Computed values

According to DFT-r2SCAN, CrMnP2 (space group Pmn2_1) (remark: metallic, and in good metals electrons carry most of the heat) has a K/μ of 0.90, a compressional wave velocity of 5.95 km/s, a shear-wave speed c_s of 3.98 km/s, a Debye velocity of 4.35 km/s, a Debye temp. of 538 K and a lower limit of lattice thermal conductivity of 1.3 W m-1 K-1.
At the DFT-r2SCAN level, SrY2Ag (space group P4mm) (remark: metallic, and in good metals electrons carry most of the heat) shows a K/μ of 1.75, a compressional wave velocity of 3.61 km/s, a shear-wave speed c_s of 2.05 km/s, a Debye velocity of 2.28 km/s, a Debye temp. of 213 K and a lower limit of lattice thermal conductivity of 0.42 W m-1 K-1.
According to DFT-r2SCAN, Mg4IrAg2 (space group R-3m) (remark: metallic, and in good metals electrons carry most of the heat) has a K/μ of 2.28, a compressional wave velocity of 4.20 km/s, a shear-wave speed c_s of 2.21 km/s, a Debye velocity of 2.47 km/s, a Debye temp. of 277 K and a lower limit of lattice thermal conductivity of 0.68 W m-1 K-1.
According to DFT-r2SCAN, AgMn4S8 (space group F-43m) (remark: metallic, and in good metals electrons carry most of the heat) has a K/μ of 2.59, a compressional wave velocity of 4.90 km/s, a shear-wave speed c_s of 2.47 km/s, a Debye velocity of 2.77 km/s, a Debye temp. of 309 K and a lower limit of lattice thermal conductivity of 0.77 W m-1 K-1.